Calculated properties

InAl3P4 (P-43m), interstitial Si, an ordered alloy
functional: DD-RSH-CAM
d_NN(Si–P) at q = +2: 2.32 Å
d_NN(Si–P) at q = -1: 2.25 Å
d_NN(Si–P) at q = -2: 2.25 Å